Simulation summary

* elementary step *Si3H8 → *SiH3SiH2SiH2 + *H on tetragonal-phase MoSi2(110) with mixed Mo/Si termination: harmonic transition-state theory on optB88-vdW//rev-vdW-DF2 (remark: the same calculation in rev-vdW-DF2 missed its lab check on barriers; a bond is so stretched that an adsorbate may be little more than its pieces; it probably has a faster way to split) log10 of the site-normalized backward rate constant in s⁻¹ at unit coverages, 300 °C 4.4
* gas-phase reaction GaF3(C2H4) → GaF3 + C2H4: ωB97M-V//PBE0-D3(BJ) (remark: this method missed its lab check) BDE at 298 K 67.9 kJ/mol, ΔG (298 K, 1 bar) 31 kJ/mol, ΔG (500 K, 1 bar) 5 kJ/mol, ΔG (700 K, 1 bar) -21 kJ/mol
* Cl in place of one Ru atom 4.3 Å below the Al-terminated RuAl(100) surface: r²SCAN+rVV10 on rescaled rev-vdW-DF2 geometries (remark: the same calculation in rev-vdW-DF2 missed its lab check on pure metals) formation energy of substitutional Cl on the Ru site relative to HCl(g) − 1/2 H2(g) and Ru(s) 3.62 eV
* amorphous Si3N4 with 4.3 NH2 and 4.3 NH per nm², reaction Mo(CO)6 → Mo(CO)5* + CO at a full inhibitor layer of CF3COOH (bound by CF3COOH + NH2* → C2O2F3* + NH3; 3.4 per nm²), less one molecule per cell,, 1.16 nm² cell, gas at 10 Pa: transition-state theory on ωB97M-V//r²SCAN+rVV10 (remark: not checked against measurements; its edge-sharing tetrahedra may be unusually reactive; one patch of a glass that a learned potential made; the slab has a lower form; with estimated vibrations) log10 of the net rate per site in s⁻¹ at 150 °C, ignoring competing reactions -9.7, log10 of the net rate per site in s⁻¹ at 250 °C, ignoring competing reactions -8.0, log10 of the net rate per site in s⁻¹ at 350 °C, ignoring competing reactions -6.9
* nitrogen substituting for oxygen in amorphous indium gallium oxide with In:Ga = 1:2, at an O site originally bonded to Ga at 1.85 Å, In at 2.12 Å, In at 2.19 Å, Ga at 2.21 Å, Fermi level at the conduction band minimum, against ½N2 and ½O2: HSE06 (relaxed in HSE06) (remark: a learned potential made the glass; not checked against measurements, and a related check on crystals missed; one site in one model; a lower form of another sort isn't counted) E_f (q = 0) 5.69 eV
* N/Ti-terminated TiN(100) with adsorbed TiH(NH2): rev-vdW-DF2 (remark: this method missed its lab check) formation energy using bulk titanium and the gas-phase NH3 molecule as references -0.72 eV
* InGaZnO4 in P2/m, N on O's site next to Zn on Ga's site, Ga and Zn ordered in rows, charge +3, spin 1/2, on the O site with 1 Ga and 3 In at a mean 2.15 Å, about C1 symmetry, nucleus: O with 1 N at 1.34 Å, 1 Zn at 2.10 Å and 1 In at 2.32 Å, 1.34 Å from the atom with the most spin: DFT-HSE06 p contribution to the site's PAW-sphere spin magnetisation 0.137 electrons
* gas-phase reaction TaF4(OH) → TaF3(OH) + F: a collision-limit estimate on r²SCAN-D4//PBE0-D3(BJ) (remark: not checked against measurements) maximum possible log10 k∞ at 200 °C, k∞ in s⁻¹ -47.2, maximum possible log10 k∞ at 300 °C, k∞ in s⁻¹ -35.9, maximum possible log10 k∞ at 400 °C, k∞ in s⁻¹ -27.9
* monoclinic Ga2O3, O vacancy defect (v_O), O site, CN = 3 (Ga), d_avg = 1.91 Å, M = 1 μB (q = +1), 0 μB (q = 0), metastable at q = 0: DD-r²SCAN + one-dimensional multiphonon theory with HSE06 coupling (remark: one charge is never the lowest (negative U); near or past the s-wave limit, so it only shows fast capture; such values missed their lab check badly, and real capture can be far faster) electron capture cross-section σn at 300 K via direct multiphonon emission, defect charge q = +1 before capture 1.7e-13 cm²
* reaction Al(CH3CH(CH3)O)(C2H5)2* → Al(CH3CH(CH3)O)(C2H5)* + C2H5* on Al-terminated Al3Ti(110): rev-vdW-DF2 (remark: this method missed its lab check; no saddle, as the path falls straight to the products; a reactant or product has no intact minimum) highest energy on the proposed pathway, relative to the vapor-phase reactant -1.97 eV
* Y2O3 (amorphous), one H2O molecule, at the minimum-energy site of one simulation cell, centre 2.11 Å from the closest atom of the guest-free glass, closest contact H···O = 1.58 Å: PBE0-D3(BJ) on r²SCAN+rVV10 geometries (remark: not checked against measurements; a learned potential made the glass; bonds of the glass change; for the intact gas, which may also react with the glass) dissolution energy (referenced to the free gas, negative if favorable) -0.61 eV
* SiO2 (amorphous, low density), one CO molecule, at the minimum-energy site of one simulation cell, centre 3.05 Å from the closest atom of the guest-free glass, closest contact C···O = 2.93 Å: r²SCAN+rVV10 (remark: not checked against measurements; the glass is a bond-switching model) dissolution energy (referenced to the free gas, negative if favorable) -0.27 eV, solution-energy zero-point correction ΔE_ZPE 0.03 eV
* molecular O2 trapped interstitially in an amorphous In/Ga/Zn oxide, In:Ga:Zn = 5:1:3, at a site beside a void where it rests at charge 0 as a triplet O2 molecule, with O bonded to Zn at 2.47 Å, In at 2.64 Å, and O bonded to Zn at 2.40 Å: DFT-r2SCAN (remark: a learned potential made the glass; not checked against measurements, and a related check on crystals missed; one site in one model; includes a lasting rearrangement of the glass; in a larger cell the conduction band may take its electrons) (−1/−2) defect level below the bottom of the conduction band 0.14 eV
* clean Si(001)-(2×1) apart from the reaction site, reaction SiH2Cl* → SiH2* + Cl* (decomposition of an adsorbed fragment; the group's Cl moves to a surface Si atom that is three or more bonds from its site, and its Si atom bonds to a surface Si atom that is two bonds from its site) at the two atoms of one dimer (Ge-SiH2Cl and Ge-Cl), A = 2.36 nm² per surface cell: r²SCAN+rVV10 (remark: this method missed its lab check on barriers; a state with two lone dangling bonds may have a lower, spin-polarized form) E_act 0.62 eV, ΔE‡_rev 1.33 eV
* adlayer of NiCp on Ni/Si-terminated NiSi(010) (axes b < a < c), in-plane cell area 1.16 nm²: optB88-vdW//rev-vdW-DF2 (remark: not checked against measurements; the surface itself rearranges) adsorbate formation energy averaged over the layer, 3.5 nm⁻², with chemical potentials set by Ni(s), CH4(g) and H2(g) 4.52 eV
* isolated neutral S–I diatomic system, energy: CM frame, scattering: classical, potential: repulsive part, state: lowest found: scalar-relativistic MP2 (remark: not checked against measurements) diffusion cross section at 100 eV 4.60 Å², diffusion cross section at 300 eV 2.72 Å², diffusion cross section at 1000 eV 1.37 Å²
* wz-GaN:Mg,Ti with 4.17% Mg and 4.17% Ti as percentages of all cation sites, σ = 0, Ga44Mg2Ti2N48 SQS (one configuration), homogeneous P reversal, wurtzite → h-BN-like → inverted wurtzite: HSE06 on r²SCAN+rVV10 geometries (remark: not checked against measurements) switching barrier Eb 427.1 meV per formula unit
* Ru-on-Ru(0001) thermal ALD (precursor: Ru(ethylbenzene)(1,3-butadiene), reactant: NH3), doses: 10 Pa for 2 s then 100 Pa for 10 s, with 5 s purges, PhEt: ethylbenzene: a mean-field microkinetic model on optB88-vdW//rev-vdW-DF2 (worse than guessing on published processes) (remark: this model missed its lab check; the precursor already loosens a ligand as it lands; the model has no sink for the precursor's carbon, so any that stays limits growth; no growth of Ru, with solid C favoured; that may be false, as this functional puts deposition too far uphill) net GPC (Ru, 100 °C) 0.00 atoms/nm², net GPC (Ru, 200 °C) 0.00 atoms/nm²
* CCHCO adsorbed on the Mo(110) surface: r²SCAN+rVV10//rev-vdW-DF2 (remark: the same calculation in rev-vdW-DF2 missed its lab check) reaction energy to form it from the gases CH4, H2O and H2 2.78 eV
* protolytic elimination of HCl from SiH2Cl2 + (CH3)3CNH2 to form SiH2ClNHC(CH3)3 in the gas phase: ωB97X-D3(BJ) activation entropy at 298 K and 1 bar relative to the separated reactants on the singlet surface -176.3 J/(mol K), ZPE contribution to ΔH‡ relative to the separated reactants on the singlet surface -4.1 kJ/mol
* H-Si(111) surface with each top Si atom singly terminated, etch step (*Si)SiHCl2 + HCl(g) → *SiH + SiHCl3(g) (HCl breaking the last Si-Si back bond), simulation cell of 1.15 nm²: HSE06-D3(BJ)//r²SCAN+rVV10 with a CCSD(T) cluster correction (remark: r2SCAN+rVV10 missed its lab check on barriers) barrier height ΔE‡ above the adsorbed pre-reaction complex 1.87 eV, energy of the transition state with respect to the infinitely separated reactants 1.67 eV, E(TS) − E(adsorbed products) 2.49 eV, maximum energy increase from any state to any later state along the reaction path, counting desorption 1.87 eV
* the gas-phase dissociative electron attachment e⁻ + GeMeI3 → GeI3 + CH3⁻: B2GP-PLYP-D3(BJ)//ωB97X-D3(BJ) (remark: not checked against measurements) thermochemical threshold at 0 K 2.98 eV
* Rh in No. 225, interstitial C paired with Al substituting for Rh, supercell size: 108 sites: PBEsol on rescaled r²SCAN geometries (remark: not checked against measurements; only an order of magnitude, with no vibrational entropy) base-10 logarithm of the mass-action constant for pair formation at 100 °C (dilute solution, concentrations per host atom) 2.7, base-10 logarithm of the mass-action constant for pair formation at 400 °C (dilute solution, concentrations per host atom) 2.1
* a-In2O3, In atom (bonded to 4 O; 3.77 Å from the defect) at an O vacancy holding one H (charge +1; as H on metal; the missing O was bonded to 3 In; nearest metals In at 2.2 Å, In at 2.2 Å, In at 2.3 Å, In at 3.8 Å and In at 3.8 Å): DFT-r2SCAN (remark: such values missed their lab check, which had only other elements; a learned potential made the glass) nuclear quadrupole interaction constant C_Q(¹¹⁵In) -241 MHz, quadrupole asymmetry parameter η 0.56